First-principles data

Q: What does harmonic transition-state theory on rev-vdW-DF2 give for SiH(CH3)3(a) → Si(CH3)3(a) + H(a) on the Mo(110) surface with a preadsorbed bromine density of 5.3 atoms/nm² (A = 1.12 nm²) (remark: this method missed its lab check on clean surfaces' barriers; the layer rearranges into a higher form than its reference, and a lower one may exist; any barrier to entering the layer is left out; may be too fast, as any rise to the separated fragments isn't counted)?
A: The log₁₀ of the reaction probability per gas-surface collision at 300 °C, without blocking by the layer is -2.4.

Task: estimate the RPBE//r2SCAN+rVV10 result for the reaction Zr* + 4 F* + 3 Ga(NMe2)3(g) → Zr vacancy + ZrF(NMe2)3(g) + 3 GaF(NMe2)2(g) at a top Zr atom (originally bonded to 6 F) on β-ZrF4(-111) (1.80 nm² cell) (remark: r2SCAN+rVV10 missed its lab check on which materials etch).
Answer: overall energy of reaction per atom etched 1.63 eV